Relaxed structures from a DFT study of interstitial C near the interface of nitrided SiO2 on the polar faces of 4H-SiC

They can include metastable forms and reference structures, such as a clean host or a free molecule. Learned potentials proposed many of the starting structures, and made any amorphous part.

A periodic cell (C84H3N13O62Si122, charge +1, net moment 1 μB), relaxed in r2SCAN:
284
Lattice="11.0972 0 0 -0.4268 11.089 0 -0.4669 -0.38 26.8402" pbc="T T T"
Si 5.185 8.047 0.416
C 8 0.754 0.537
C 6.4 6.56 0.504
C 2.017 2.04 0.717
C 0.218 7.925 0.697
N 5.492 9.743 0.65
C 10.117 2.939 0.796
N 4.981 1.396 0.928
C 1.177 5.022 0.9
N 8.378 8.819 0.859
N 2.445 10.215 0.941
N 10.536 10.972 0.894
N 7.059 3.641 0.954
N 4.136 4.29 0.992
N 9.24 5.829 0.997
Si 7.143 10.081 1.222
Si 9.72 1.15 1.309
Si 6.663 1.929 1.343
Si 8.043 7.096 1.341
Si 10.041 9.295 1.284
Si 4.137 10.776 1.328
Si 1.56 0.316 1.366
Si 3.727 2.579 1.381
Si 0.733 3.297 1.446
Si 8.755 4.142 1.421
Si 5.799 4.828 1.373
C 3.17 7.202 1.433
Si 1.911 8.574 1.422
Si -0.182 6.234 1.484
Si 2.853 5.39 1.562
C 4.36 7.635 1.978
C 9.646 1.121 3.212
C 6.675 1.859 3.233
C 7.916 7.053 3.227
C 10.08 9.231 3.205
C 7.077 10.025 3.153
C 4.12 10.697 3.231
C 1.544 0.362 3.258
C 3.675 2.574 3.274
C 0.699 3.305 3.311
C 8.789 4.084 3.289
C 5.804 4.853 3.272
C -0.166 6.274 3.331
C 4.869 7.7 3.308
C 1.905 8.51 3.314
C 2.806 5.483 3.41
Si 6.649 8.292 3.834
Si 8.79 10.476 3.842
Si 6.241 0.138 3.876
Si 3.256 0.85 3.898
Si 0.256 1.583 3.902
Si 8.371 2.348 3.891
Si 5.392 3.088 3.893
Si 10.502 4.544 3.936
Si 7.509 5.326 3.91
Si 9.635 7.531 3.899
Si 0.646 9.746 3.922
Si 2.39 3.763 3.982
Si 4.495 5.969 4.017
Si 1.528 6.765 3.968
Si 3.592 9.037 3.953
C 6.639 8.268 5.749
C 8.786 10.465 5.749
C 6.234 0.128 5.777
C 3.254 0.853 5.792
C 0.257 1.588 5.789
C 8.373 2.34 5.782
C 5.393 3.086 5.786
C 2.397 3.797 5.846
C 10.507 4.553 5.812
C 7.512 5.314 5.795
C 1.539 6.775 5.841
C 9.636 7.525 5.788
C 3.66 8.997 5.821
C 0.671 9.73 5.805
C 4.53 6.028 5.86
Si 1.54 0.36 6.422
Si 9.645 1.094 6.402
Si 6.67 1.85 6.421
Si 3.693 2.579 6.434
Si 0.684 3.312 6.439
Si 8.79 4.073 6.415
Si -0.182 6.289 6.432
Si 7.93 7.037 6.419
Si 4.952 7.766 6.443
Si 10.062 9.246 6.427
Si 7.082 9.984 6.407
Si 4.106 10.727 6.44
Si 5.82 4.8 6.453
Si 2.819 5.534 6.464
Si 1.948 8.501 6.462
C 1.55 0.357 8.294
C 9.651 1.091 8.278
C 6.67 1.851 8.309
C 3.701 2.589 8.306
C 0.694 3.324 8.309
C 8.788 4.078 8.285
C 5.816 4.805 8.33
C 2.835 5.547 8.326
C -0.177 6.298 8.302
C 7.939 7.034 8.311
C 4.955 7.766 8.324
C 1.965 8.502 8.345
C 10.076 9.248 8.315
C 7.087 9.98 8.299
C 4.105 10.719 8.325
Si -0.154 -0.116 8.947
Si 7.95 0.616 8.942
Si 1.999 2.07 8.909
Si 10.053 2.826 8.883
Si 1.12 5.083 8.917
Si 9.226 5.794 8.947
Si 4.966 1.357 8.959
Si 7.098 3.578 8.954
Si 4.11 4.313 8.973
Si 6.237 6.534 8.962
Si 3.25 7.267 8.981
Si 0.249 8.011 8.972
Si 8.372 8.76 8.951
Si 5.385 9.485 8.962
Si 2.394 10.228 8.975
C 10.055 2.827 10.729
C -0.14 -0.106 10.848
C 7.957 0.623 10.836
C 4.964 1.359 10.847
C 2.015 2.062 10.764
C 7.11 3.587 10.842
C 1.132 5.099 10.772
C 9.239 5.793 10.847
C 8.382 8.769 10.842
C 4.118 4.32 10.874
C 6.245 6.536 10.852
C 3.249 7.263 10.88
C 0.247 8.009 10.874
C 5.383 9.476 10.857
C 2.394 10.223 10.879
Si 0.701 3.326 11.173
Si 1.56 0.388 11.52
Si 9.679 1.134 11.451
Si 6.672 1.864 11.457
Si 3.676 2.593 11.484
Si 8.836 4.055 11.456
Si 5.839 4.814 11.498
Si 2.816 5.532 11.514
Si -0.152 6.268 11.511
Si 7.96 7.04 11.457
Si 4.958 7.744 11.511
Si 1.954 8.49 11.505
Si 10.087 9.273 11.491
Si 7.089 9.99 11.47
Si 4.112 10.721 11.478
C 0.71 3.322 12.896
C 9.701 1.163 13.345
C 6.661 1.878 13.322
C 7.976 7.052 13.32
C 3.666 2.607 13.389
C 8.88 4.043 13.37
C 5.886 4.828 13.409
C 2.805 5.498 13.45
C 4.946 7.72 13.428
C 1.945 8.484 13.384
C 10.088 9.306 13.396
C 7.086 10.002 13.353
C 4.114 10.711 13.362
C 1.568 0.413 13.505
C -0.148 6.247 13.462
Si 0.334 1.832 13.918
Si 8.384 2.352 13.938
Si 2.189 3.73 13.913
Si -0.396 4.376 13.923
Si 7.647 5.324 13.948
Si 3.663 8.984 13.939
Si 6.233 0.154 13.96
Si 3.312 0.884 14.023
Si 5.403 3.125 14.006
Si 9.657 7.577 13.975
Si 6.676 8.259 13.991
Si 8.781 10.546 13.956
Si 4.535 5.961 14.075
Si 1.552 6.736 14.101
Si 0.693 9.743 14.084
C 0.71 3.29 15.217
H 6.689 8.254 15.472
O 3.623 0.97 15.646
O 8.372 2.184 15.576
O 7.965 5.438 15.56
O 3.473 8.965 15.56
O 8.537 10.728 15.59
N 6.284 0.404 15.702
O 4.563 5.692 15.717
N 9.5 7.765 15.685
N 5.37 3.106 15.766
N 0.713 9.441 15.83
N 1.64 6.818 15.875
Si 7.908 0.746 16.202
Si 5.045 1.464 16.304
H 0.693 3.264 16.306
Si 2.122 8.468 16.307
Si 9.004 6.305 16.452
Si 5.026 4.506 16.75
O 10.385 5.445 16.728
Si -0.636 8.773 16.713
Si 0.636 6.27 17.194
O 6.139 5.173 17.742
O 0.042 7.695 17.738
O 7.915 0.859 17.777
O 3.92 3.95 17.837
O 8.25 6.758 17.776
O 2.586 8.499 17.83
O 9.719 9.672 17.838
O 4.892 1.515 17.918
O 1.249 5.691 18.602
Si 6.906 6.341 18.555
Si 3.994 2.605 18.747
O 5.999 7.675 18.726
O 0.318 0.619 18.76
O 2.503 2.034 18.968
Si 10.021 10.476 19.201
Si 7.649 0.406 19.292
Si 2.498 8.904 19.374
O 6.072 10.347 19.369
O 2.128 10.476 19.446
Si 1.722 0.773 19.558
O 9.044 -0.185 19.812
Si 5.569 8.842 19.766
O 7.495 5.808 19.962
Si 0.761 6.401 20.018
O 3.978 8.79 19.998
O 7.459 1.783 20.115
O 10.23 6.19 20.061
O 1.467 7.878 20.101
O 4.649 2.813 20.199
O -0.365 9.818 20.543
Si 8.896 5.544 20.737
O 8.995 3.92 20.919
O 1.344 0.933 21.142
O 6.223 8.435 21.181
Si 7.967 2.731 21.337
O 1.287 5.71 21.399
Si 5.196 2.601 21.693
Si 0.204 10.704 21.797
O 6.587 3.407 21.872
O 5.584 1.066 22.083
O 8.775 6.276 22.168
O 7.637 10.385 22.167
O 8.671 1.823 22.489
Si 6.63 9.183 22.532
O 4.048 3.039 22.733
O 1.315 9.964 22.724
O 10.546 0.021 22.801
Si 8.988 0.316 22.994
Si 1.373 5.78 23.003
O 5.364 9.844 23.304
Si 5.344 0.295 23.483
O 1.946 4.371 23.508
Si 7.898 6.619 23.454
O 7.356 8.129 23.478
O 6.716 5.512 23.565
O 2.32 6.94 23.595
O 3.761 0.394 23.706
O -0.033 6.047 23.731
O 4.827 7.143 23.928
Si 3.268 3.619 24.006
Si 2.148 10.451 24.024
Si 5.473 5.765 24.546
Si 3.407 7.676 24.494
O 8.621 0.023 24.568
O 2.912 9.185 24.648
O 4.335 4.629 24.707
O 6.147 0.933 24.765
O 8.773 6.618 24.804
O 1.631 0.125 25.098
O 2.684 2.561 25.091
Si 10.22 6.038 25.096
O -0.023 2.135 25.213
O 8.295 2.395 25.331
Si 7.611 0.902 25.49
O 10.019 4.468 25.487
Si 1.467 1.641 25.666
Si 9.764 2.905 25.813
O 6.251 5.897 25.979
O -0.126 7.092 26.14
O 3.678 7.303 26.071
H 0.805 4.643 26.654

A periodic cell (C84H3N13O62Si122, charge +1, net moment 1 μB), relaxed in r2SCAN:
284
Lattice="11.0972 0 0 -0.4268 11.089 0 -0.4669 -0.38 26.8402" pbc="T T T"
C 3.2 7.235 0.427
C 7.986 0.698 0.546
C 6.395 6.433 0.485
Si 5.029 7.796 0.471
C 2.023 2.046 0.703
C 0.184 7.946 0.675
N 5.411 9.581 0.699
C 10.128 2.938 0.787
N 5.002 1.36 0.926
N 4.188 4.264 0.941
C 1.207 5.05 0.859
N 8.372 8.786 0.866
N 2.449 10.242 0.919
N 10.541 10.966 0.897
N 7.09 3.592 0.977
N 9.241 5.816 0.998
Si 7.106 9.997 1.23
Si 9.729 1.135 1.304
Si 3.752 2.572 1.35
Si 8.026 7.073 1.343
Si 2.008 8.535 1.273
Si 10.043 9.288 1.298
Si 4.129 10.739 1.332
Si 1.572 0.317 1.354
Si 6.679 1.89 1.354
Si 0.76 3.324 1.418
Si 8.774 4.127 1.425
Si 5.833 4.771 1.38
Si 2.951 5.507 1.37
Si -0.167 6.245 1.455
C 4.984 7.749 2.243
C 1.58 0.373 3.244
C 9.682 1.137 3.21
C 6.707 1.851 3.245
C 3.713 2.593 3.248
C 7.959 7.055 3.247
C 2 8.488 3.202
C 10.115 9.239 3.208
C 7.113 10.019 3.181
C 4.147 10.713 3.24
C 0.744 3.333 3.285
C 8.825 4.088 3.294
C 5.85 4.85 3.272
C 2.893 5.581 3.263
C -0.12 6.286 3.308
C 5.007 7.833 3.553
Si 8.836 10.496 3.845
Si 6.272 0.138 3.892
Si 3.287 0.873 3.886
Si 0.301 1.604 3.885
Si 8.406 2.354 3.893
Si 5.428 3.089 3.889
Si 2.449 3.829 3.901
Si 10.544 4.56 3.92
Si 7.555 5.331 3.919
Si 1.588 6.788 3.904
Si 9.688 7.532 3.893
Si 0.713 9.735 3.865
Si 4.558 5.976 3.988
Si 6.8 8.322 3.969
Si 3.622 9.07 3.974
C 6.274 0.138 5.793
C 3.292 0.882 5.782
C 0.302 1.611 5.775
C 8.412 2.355 5.784
C 5.434 3.103 5.782
C 2.448 3.845 5.787
C 10.548 4.572 5.798
C 7.556 5.333 5.802
C 4.578 6.06 5.836
C 1.59 6.798 5.797
C 9.686 7.537 5.785
C 6.727 8.298 5.839
C 3.688 9.033 5.842
C 0.725 9.737 5.767
C 8.834 10.488 5.753
Si 1.581 0.374 6.399
Si 9.692 1.117 6.399
Si 6.708 1.866 6.423
Si 3.728 2.61 6.411
Si 0.735 3.339 6.409
Si 8.835 4.088 6.411
Si 5.864 4.82 6.445
Si 2.861 5.565 6.438
Si -0.129 6.306 6.413
Si 10.114 9.261 6.412
Si 7.139 10.02 6.443
Si 4.138 10.754 6.449
Si 7.994 7.047 6.452
Si 4.997 7.801 6.452
Si 1.989 8.518 6.455
C 1.585 0.37 8.278
C 9.691 1.111 8.276
C 6.707 1.871 8.311
C 3.734 2.611 8.289
C 0.738 3.343 8.287
C 8.829 4.094 8.282
C 5.851 4.826 8.323
C 2.875 5.569 8.306
C -0.133 6.314 8.289
C 7.987 7.046 8.332
C 4.993 7.786 8.329
C 1.998 8.516 8.34
C 10.118 9.265 8.305
C 7.13 10.009 8.324
C 4.14 10.742 8.332
Si -0.116 -0.1 8.941
Si 2.035 2.085 8.893
Si 10.096 2.843 8.874
Si 7.136 3.598 8.95
Si 1.161 5.1 8.902
Si 9.272 5.806 8.949
Si 7.989 0.642 8.951
Si 4.999 1.379 8.955
Si 4.144 4.332 8.96
Si 6.275 6.552 8.963
Si 3.285 7.286 8.975
Si 0.286 8.026 8.967
Si 8.415 8.78 8.956
Si 5.422 9.507 8.968
Si 2.428 10.244 8.97
C 10.088 2.842 10.722
C -0.109 -0.091 10.845
C 7.99 0.643 10.844
C 4.994 1.376 10.845
C 2.045 2.075 10.753
C 7.141 3.604 10.841
C 1.164 5.112 10.759
C 9.274 5.805 10.846
C 8.416 8.786 10.845
C 4.147 4.335 10.863
C 6.276 6.551 10.852
C 3.28 7.277 10.874
C 0.277 8.023 10.871
C 5.415 9.492 10.861
C 2.423 10.237 10.875
Si 0.733 3.34 11.165
Si 1.589 0.402 11.514
Si 9.711 1.151 11.451
Si 6.702 1.881 11.458
Si 3.704 2.607 11.476
Si 8.868 4.069 11.454
Si 5.866 4.827 11.493
Si 2.845 5.546 11.502
Si -0.12 6.281 11.504
Si 7.992 7.054 11.452
Si 4.987 7.758 11.51
Si 1.984 8.503 11.501
Si 10.119 9.288 11.491
Si 7.122 10.007 11.471
Si 4.141 10.735 11.477
C 0.735 3.334 12.889
C 9.728 1.177 13.349
C 6.686 1.89 13.324
C 7.999 7.064 13.314
C 3.688 2.617 13.382
C 8.903 4.056 13.371
C 5.904 4.837 13.405
C 2.825 5.509 13.434
C 4.97 7.728 13.429
C 1.97 8.494 13.382
C 10.114 9.32 13.398
C 7.113 10.014 13.355
C 4.139 10.719 13.364
C 1.592 0.423 13.502
C -0.126 6.259 13.454
Si 0.36 1.845 13.915
Si 8.408 2.365 13.944
Si 2.214 3.743 13.904
Si -0.372 4.389 13.918
Si 7.661 5.336 13.938
Si 3.686 8.991 13.943
Si 6.258 0.165 13.961
Si 3.334 0.893 14.018
Si 5.423 3.132 14.003
Si 9.678 7.59 13.969
Si 6.701 8.269 13.988
Si 8.807 10.56 13.963
Si 4.549 5.968 14.067
Si 1.57 6.741 14.089
Si 0.72 9.751 14.085
C 0.738 3.307 15.211
H 6.713 8.262 15.469
O 3.636 0.97 15.642
O 8.389 2.198 15.583
O 7.946 5.461 15.552
O 3.492 8.953 15.566
O 8.558 10.746 15.598
N 6.305 0.411 15.704
O 4.536 5.677 15.705
N 9.506 7.785 15.679
N 5.373 3.103 15.763
N 0.741 9.437 15.833
N 1.639 6.806 15.864
Si 7.925 0.76 16.212
Si 5.057 1.462 16.303
H 0.724 3.281 16.3
Si 2.14 8.447 16.308
Si 8.984 6.33 16.44
Si 5.003 4.494 16.74
O 10.356 5.452 16.698
Si -0.618 8.782 16.709
Si 0.615 6.259 17.168
O 6.116 5.18 17.709
O 0.038 7.686 17.73
O 7.916 0.875 17.793
O 3.916 3.923 17.846
O 8.221 6.784 17.761
O 2.604 8.426 17.835
O 9.759 9.691 17.836
O 4.904 1.503 17.918
Si 6.865 6.355 18.517
O 1.173 5.649 18.585
O 5.952 7.682 18.7
O 0.285 0.647 18.846
Si 4.003 2.578 18.761
O 2.521 1.987 19.002
Si 10.01 10.465 19.226
Si 7.623 0.382 19.294
O 6.023 10.344 19.341
Si 2.475 8.848 19.373
O 2.078 10.415 19.396
Si 1.725 0.733 19.59
O 9.003 -0.253 19.804
Si 5.536 8.839 19.754
O 7.419 5.798 19.923
Si 0.679 6.368 19.991
O 3.949 8.769 20.024
O 10.138 6.206 20.067
O 1.437 7.821 20.098
O 7.414 1.723 20.17
O 4.668 2.781 20.212
O -0.381 9.787 20.561
Si 8.804 5.516 20.707
O 8.916 3.893 20.858
O 1.412 0.845 21.194
O 6.244 8.457 21.156
Si 7.929 2.705 21.36
O 1.166 5.617 21.352
Si 5.138 2.555 21.733
Si 0.204 10.644 21.829
O 6.546 3.336 21.961
O 5.428 1.008 22.154
O 8.589 6.154 22.169
O 7.552 10.503 22.159
O 8.707 1.865 22.515
Si 6.635 9.232 22.5
O 3.952 3.032 22.712
O 10.523 -0.002 22.787
O 1.26 9.865 22.791
Si 1.317 5.746 22.941
Si 8.981 0.346 23.008
O 2.504 6.82 23.314
O 5.33 9.755 23.304
Si 7.733 6.652 23.414
O 7.455 8.231 23.43
Si 5.284 0.192 23.545
O 1.801 4.32 23.5
O 6.281 5.897 23.491
O -0.017 6.184 23.747
O 3.727 0.159 23.902
Si 3.149 3.594 23.976
Si 2.028 10.306 24.151
O 8.629 0.021 24.576
O 4.183 4.639 24.676
O 8.609 6.433 24.732
Si 2.899 7.418 24.743
O 6.136 0.858 24.777
Si 5.324 5.755 24.764
O 2.555 8.966 24.888
O 2.63 2.496 25.042
O 1.507 0.08 25.131
Si 10.125 6.045 25.058
O 4.521 7.198 25.116
O -0.069 2.114 25.2
O 8.259 2.378 25.349
O 10.029 4.457 25.43
Si 7.599 0.87 25.508
Si 1.411 1.612 25.665
Si 9.736 2.906 25.803
O 2.192 6.571 25.94
O 6.306 5.548 26.029
O -0.417 7.184 26.108
H 0.774 4.673 26.608

A periodic cell (C84H3N13O62Si122, charge +1, net moment 1 μB), relaxed in r2SCAN:
284
Lattice="11.0972 0 0 -0.4268 11.089 0 -0.4669 -0.38 26.8402" pbc="T T T"
C 6.419 6.311 0.447
C 3.146 7.159 0.417
Si 4.982 7.507 0.36
C 7.973 0.666 0.561
C 2.015 2.029 0.708
C 0.177 7.931 0.676
C 10.119 2.915 0.79
N 4.994 1.342 0.941
N 4.179 4.238 0.936
C 1.184 5.02 0.856
N 8.361 8.77 0.885
N 2.45 10.232 0.942
N 10.536 10.953 0.904
N 7.093 3.547 0.977
N 9.236 5.798 0.993
N 5.38 9.47 1.067
Si 9.726 1.12 1.319
Si 8.013 7.046 1.344
Si 2.007 8.516 1.283
Si 10.041 9.274 1.312
Si 7.148 9.994 1.328
Si 1.563 0.307 1.372
Si 6.676 1.864 1.375
Si 3.74 2.559 1.361
Si 0.747 3.305 1.426
Si 8.771 4.108 1.43
Si 5.836 4.714 1.387
Si 2.919 5.464 1.379
Si 4.084 10.77 1.437
Si -0.176 6.23 1.459
C 5.132 8.204 1.955
C 9.687 1.146 3.22
C 2.897 5.601 3.248
C 7.947 7.066 3.242
C 2.01 8.497 3.203
C 10.118 9.244 3.216
C 7.144 10.053 3.229
C 1.576 0.382 3.256
C 6.703 1.864 3.258
C 3.706 2.606 3.254
C 0.747 3.342 3.29
C 8.825 4.093 3.294
C 5.847 4.869 3.253
C -0.124 6.292 3.306
C 4.128 10.762 3.297
C 5.022 7.932 3.367
Si 6.274 0.161 3.919
Si 3.273 0.9 3.918
Si 0.302 1.616 3.895
Si 8.405 2.363 3.901
Si 5.418 3.116 3.892
Si 2.457 3.855 3.902
Si 10.543 4.568 3.922
Si 7.55 5.342 3.91
Si 4.59 6.114 3.894
Si 1.59 6.8 3.896
Si 9.678 7.538 3.892
Si 0.722 9.738 3.87
Si 8.854 10.51 3.874
Si 6.755 8.341 3.952
Si 3.669 9.072 3.962
C 6.274 0.152 5.808
C 3.286 0.898 5.802
C 0.302 1.623 5.782
C 8.412 2.365 5.788
C 5.432 3.119 5.78
C 2.45 3.862 5.785
C 10.547 4.582 5.798
C 7.555 5.342 5.793
C 4.584 6.095 5.78
C 1.589 6.809 5.788
C 9.684 7.546 5.783
C 6.721 8.305 5.826
C 3.692 9.038 5.833
C 0.728 9.746 5.77
C 8.842 10.499 5.77
Si 1.579 0.384 6.408
Si 9.693 1.129 6.408
Si 6.706 1.882 6.427
Si 3.726 2.627 6.416
Si 0.738 3.354 6.409
Si 8.832 4.1 6.41
Si 5.852 4.848 6.421
Si 2.878 5.587 6.414
Si -0.128 6.317 6.409
Si 7.989 7.058 6.443
Si 4.998 7.81 6.439
Si 1.995 8.527 6.449
Si 10.118 9.268 6.416
Si 7.139 10.025 6.443
Si 4.136 10.76 6.45
C 1.583 0.379 8.285
C 9.691 1.122 8.282
C 6.706 1.883 8.313
C 3.734 2.624 8.291
C 0.739 3.354 8.287
C 8.828 4.106 8.28
C 5.848 4.842 8.308
C 2.881 5.582 8.291
C -0.132 6.324 8.286
C 7.987 7.056 8.326
C 4.994 7.796 8.323
C 2 8.525 8.336
C 10.12 9.273 8.309
C 7.13 10.017 8.324
C 4.139 10.75 8.333
Si -0.117 -0.091 8.944
Si 2.035 2.096 8.893
Si 10.096 2.856 8.874
Si 7.132 3.613 8.943
Si 1.166 5.112 8.893
Si 9.272 5.818 8.944
Si 7.988 0.651 8.951
Si 4.998 1.389 8.954
Si 4.145 4.346 8.953
Si 6.275 6.563 8.957
Si 3.288 7.296 8.968
Si 0.289 8.035 8.965
Si 8.415 8.787 8.954
Si 5.422 9.515 8.965
Si 2.427 10.252 8.97
C 10.088 2.852 10.722
C -0.109 -0.083 10.848
C 7.989 0.651 10.843
C 4.994 1.384 10.845
C 2.045 2.083 10.753
C 7.139 3.614 10.837
C 1.167 5.121 10.754
C 9.275 5.814 10.843
C 6.277 6.559 10.849
C 8.417 8.794 10.844
C 4.148 4.344 10.86
C 3.281 7.286 10.871
C 0.279 8.031 10.87
C 5.416 9.499 10.86
C 2.423 10.245 10.876
Si 0.734 3.35 11.162
Si 7.992 7.061 11.45
Si 1.589 0.41 11.513
Si 9.711 1.16 11.451
Si 6.701 1.89 11.456
Si 3.704 2.617 11.472
Si 8.867 4.078 11.451
Si 5.865 4.837 11.49
Si 2.846 5.555 11.497
Si -0.119 6.289 11.499
Si 4.988 7.765 11.507
Si 1.985 8.511 11.499
Si 10.12 9.295 11.491
Si 7.122 10.015 11.469
Si 4.141 10.742 11.475
C 0.735 3.342 12.886
C 9.727 1.185 13.35
C 6.686 1.897 13.323
C 8 7.07 13.313
C 3.688 2.624 13.38
C 8.902 4.063 13.371
C 5.903 4.843 13.404
C 2.825 5.516 13.431
C 4.97 7.734 13.428
C 1.971 8.5 13.382
C 10.115 9.326 13.4
C 7.115 10.021 13.354
C 4.139 10.725 13.363
C 1.592 0.43 13.502
C -0.126 6.266 13.451
Si 0.36 1.853 13.913
Si 8.407 2.371 13.944
Si 2.214 3.75 13.901
Si -0.373 4.396 13.915
Si 7.66 5.343 13.936
Si 3.688 8.997 13.942
Si 6.259 0.17 13.957
Si 3.333 0.899 14.015
Si 5.422 3.137 14.001
Si 9.679 7.596 13.968
Si 6.701 8.275 13.986
Si 8.808 10.567 13.962
Si 4.549 5.972 14.067
Si 1.57 6.747 14.085
Si 0.722 9.757 14.084
C 0.739 3.315 15.208
H 6.714 8.268 15.467
O 3.635 0.971 15.64
O 8.388 2.202 15.585
O 7.943 5.468 15.552
O 3.495 8.956 15.566
O 8.56 10.75 15.6
N 6.306 0.412 15.702
O 4.531 5.675 15.706
N 9.508 7.789 15.681
N 5.371 3.103 15.762
N 0.745 9.439 15.834
N 1.639 6.807 15.861
Si 7.925 0.763 16.212
Si 5.056 1.46 16.298
H 0.724 3.288 16.298
Si 2.143 8.446 16.305
Si 8.984 6.334 16.438
Si 4.998 4.49 16.739
O 10.355 5.454 16.697
Si -0.612 8.782 16.709
Si 0.615 6.259 17.162
O 6.114 5.175 17.706
O 0.04 7.684 17.732
O 7.917 0.872 17.796
O 8.221 6.783 17.763
O 2.609 8.417 17.833
O 9.771 9.695 17.839
O 4.901 1.492 17.914
O 3.918 3.915 17.852
Si 6.865 6.347 18.513
O 1.174 5.643 18.579
O 5.95 7.672 18.703
Si 4.006 2.567 18.761
O 0.283 0.648 18.877
O 2.526 1.978 19.026
Si 10.012 10.458 19.235
Si 7.624 0.371 19.293
O 6.021 10.335 19.342
Si 2.476 8.837 19.37
O 2.075 10.402 19.396
Si 1.73 0.722 19.609
O 9 -0.271 19.808
Si 5.535 8.831 19.754
O 7.419 5.782 19.917
Si 0.679 6.359 19.984
O 3.949 8.76 20.028
O 10.139 6.188 20.065
O 1.439 7.81 20.098
O 7.415 1.706 20.182
O 4.688 2.759 20.209
O -0.382 9.771 20.57
Si 8.803 5.5 20.7
O 8.91 3.878 20.864
O 1.429 0.814 21.218
O 6.248 8.448 21.155
O 1.167 5.608 21.348
Si 7.93 2.687 21.372
Si 5.14 2.518 21.731
Si 0.207 10.617 21.843
O 6.543 3.304 21.983
O 5.426 0.971 22.16
O 8.585 6.141 22.161
O 7.548 10.499 22.164
O 8.717 1.851 22.525
Si 6.642 9.22 22.498
O 3.935 2.983 22.695
O 10.525 -0.023 22.798
O 1.252 9.825 22.811
Si 1.315 5.717 22.937
Si 8.985 0.331 23.019
O 2.526 6.773 23.322
O 5.337 9.721 23.317
Si 7.736 6.645 23.404
O 7.477 8.225 23.424
O 1.788 4.283 23.483
O 6.261 5.919 23.474
Si 5.284 0.159 23.552
O -0.009 6.167 23.753
O 3.728 0.114 23.913
Si 3.13 3.545 23.955
Si 2.027 10.266 24.166
O 8.627 -0.003 24.584
O 4.175 4.593 24.644
O 8.603 6.402 24.722
O 6.131 0.824 24.788
Si 5.346 5.667 24.753
Si 2.863 7.364 24.764
O 2.568 8.92 24.901
O 2.616 2.456 25.03
O 1.508 0.041 25.147
Si 10.12 6.021 25.061
O -0.078 2.079 25.203
O 4.501 7.103 25.23
O 8.251 2.35 25.356
O 10.024 4.429 25.42
Si 7.595 0.841 25.52
Si 1.401 1.578 25.673
Si 9.73 2.88 25.807
O 2.126 6.504 25.927
O 6.34 5.412 25.994
O -0.444 7.173 26.108
H 0.753 4.641 26.607
